According to PBEsol, wolframite-type gallium tantalate has a B0 of 212 GPa.
According to PET-OMAD-S (machine-learned potential), BiGa2InP2 [Cm] has a B0 of 58 GPa.
According to PET-MAD-S 1.6 (machine-learned potential), Ga5N3P2 [R3m] has a B0 of 127 GPa.
At the PBEsol level, WVC2 [P-6] shows a B0 of 311 GPa.
At the PET-MAD-S 1.6 (machine-learned potential) level, CuAlBr4 [I-4] shows a B0 of 12 GPa.
According to r2SCAN, SbScSe3 [P2_1/m] has a B0 of 23 GPa.
According to PBEsol, CuGa2LiS2Se2 [C2] has a B0 of 60 GPa.
At the PBEsol level, Ga3BP4 [Amm2] shows a B0 of 97 GPa.
At the HSE06 level, CuGeY [P6_3mc] shows a B0 of 86 GPa.
According to PET-OMat-S (machine-learned potential), Ca4Fe [Pm-3m] has a B0 of 23 GPa.
According to PET-OMat-S (machine-learned potential), Cu7Ir [Fm-3m] has a B0 of 166 GPa.
According to PBEsol, B4NP3 [P3m1] has a B0 of 190 GPa.